DFT results

Calculations on Nd4N3S (No. 221) with a learned potential, quasi-harmonic to first order, on a structure that the potential relaxed and DFT didn't yield a thermal expansion coefficient along the c axis at room temperature from a machine-learned potential of 16.0 10⁻⁶/K. With r2SCAN, we obtain for Rb4WRe2O12 (P-3) (remark: without LO-TO splitting) a top zone-centre optical mode of 1010 cm-1. With r2SCAN, from the Fermi surface, we obtain for Ni5Ti3P4 (No. 6) an average plasma frequency of 1.56 eV. With r2SCAN+rVV10, we obtain for ScSnO4B (No. 62) a volumetric mass density of 4.20 g/cm^3, an energy relative to competing phases of 95 meV atom⁻¹ and a cohesive energy of 6.32 eV/atom. With r2SCAN, we obtain for SnPdMg (No. 62) a mean atomic volume of 21.0 Å³/atom. With r2SCAN, we obtain for Y5Ru2 (C2/c) an RMS Fermi velocity vF,rms of 2.02 10⁵ m/s. With time-dependent LDA, we obtain for MAX-phase GaMo2C an energy of the dominant peak in the electron energy-loss spectrum from time-dependent DFT of 22.9 eV. With r2SCAN+rVV10, we obtain for NHF6 (No. 160) a net magnetization of 0.00 μ_B/atom.